Calculations on Al1 P1 S1 Se3 (P1) with r2SCAN meta-GGA yield a cell parameter a of 5.790 Å, a cell parameter along the b axis of 5.883 Å, a lattice parameter c of 6.081 Å, a crystal density of 3.514 g cm⁻³ and a mean nearest-neighbour distance of 2.174 Å.
With r2SCAN meta-GGA, we obtain for In3BN2P2 (P-4m2) (-1.5% biaxial strain in the (001) plane) a cell parameter a of 3.500 Å, a lattice parameter c of 10.78 Å, a crystal density of 5.599 g cm⁻³, a mean nearest-neighbour distance of 2.121 Å, a minimum first-shell coordination distance d$_{min}$ of B of 2.049 Å and a distance from boron to the furthest atom in its first coordination sphere of 2.049 Å.
With r2SCAN meta-GGA, we obtain for SiC (I212121) a cell parameter a of 4.378 Å, a cell parameter along the b axis of 4.475 Å, a lattice parameter c of 8.969 Å, a crystal density of 3.031 g cm⁻³, a mean nearest-neighbour distance of 1.802 Å and a minimum first-shell coordination distance d$_{min}$ of Si of 1.920 Å. As measured, SiC (mixed 4H and 6H, P63mc) has a density of 3.21 g/cm³ (ceramic, sintered with 1.5 wt% C added, about 0.6 wt% O in powder).
With r2SCAN meta-GGA, we obtain for InPSTe3 (P1) a cell parameter a of 6.210 Å, a cell parameter along the b axis of 6.334 Å, a lattice parameter c of 6.688 Å, a crystal density of 4.638 g cm⁻³, a mean nearest-neighbour distance of 2.355 Å and an average distance from Te to the nearest atom of 2.495 Å.
Calculations on N3 W1 Y1 (Pm) with DFT (PBEsol) yield a cell parameter a of 4.004 Å, a cell parameter along the b axis of 3.607 Å, a lattice parameter c of 5.534 Å, a crystal density of 6.993 g cm⁻³, a mean nearest-neighbour distance of 1.947 Å and an angle between the a and c axes of the conventional cell of 110.8 °.
With r2SCAN meta-GGA, we obtain for Au1 Pt1 Ru1 V1 (Pmmm) (remark: doubtful) a cell parameter a of 3.813 Å, a cell parameter along the b axis of 3.869 Å, a lattice parameter c of 4.046 Å, a crystal density of 15.13 g cm⁻³, a mean nearest-neighbour distance of 2.716 Å and a minimum first-shell coordination distance d$_{min}$ of V of 2.716 Å.
With r2SCAN meta-GGA, we obtain for Cl4 Cu1 Ga1 (I$\bar{4}$) (-1% isotropic strain within the (001) plane) a cell parameter a of 5.405 Å, a lattice parameter c of 10.23 Å, a crystal density of 3.056 g cm⁻³, a mean nearest-neighbour distance of 2.217 Å, a minimum first-shell coordination distance d$_{min}$ of Ga of 2.197 Å and a distance from gallium to the furthest atom in its first coordination sphere of 2.197 Å.
With HSE06 hybrid DFT, we obtain for K2 Mg1 Na2 P4 Zn3 (Fmm2) (+1% axial strain in the [100] direction) a cell parameter a of 8.407 Å, a cell parameter along the b axis of 8.357 Å, a lattice parameter c of 15.02 Å, a crystal density of 2.950 g cm⁻³, a mean nearest-neighbour distance of 2.718 Å and a minimum first-shell coordination distance d$_{min}$ of P of 2.473 Å.